Computed values

Task: estimate the PBEsol+D3(BJ) result for the (11-20) surface of RbGeSbBr6 (P312) (slab thickness = 10.8 Å).
Answer: ionization potential (IP) 6.03 eV

Task: estimate the r²SCAN result for the (0 0 1) surface of Ti5MnPt6 (Immm) (slab thickness = 17.6 Å) (remark: doubtful).
Answer: electronic density of states near the Fermi level (within about 0.2 eV) 0.726 states/eV per atom, near-EF spin polarization -1.85 % and largest atomic spin magnetic moment 4.066 μB

Q: What does MACE-MPA-0 (machine-learned potential) give for Sr5N2Se2 (C2/m)?
A: The incompressibility is 44 GPa.

Task: estimate the r²SCAN result for TiTa2Mo (Immm).
Answer: length of lattice vector a 3.247 angstrom, lattice parameter b 4.619 angstrom and c-axis lattice parameter 9.125 angstrom